| Crystal | Case | Theory | Remark | E(adsorbed products) − E(separated reactants) [eV] |
|---|---|---|---|---|
| bare Co(0001) slab | reaction [C5H14NSi]* + CoCp(CO)2 → C5H5* + [C5H14NSi]Co(CO)2* (CoCp(CO)2 = dicarbonyl(cyclopentadienyl)cobalt) at a full inhibitor layer of (dimethylamino)trimethylsilane (bound by SiMe3(NMe2) → SiC5H14N* + ½ H2; 2.0 per nm²), 1.47 nm² supercell | optB88-vdW//r2SCAN+rVV10 | not checked against measurements | -1.21 |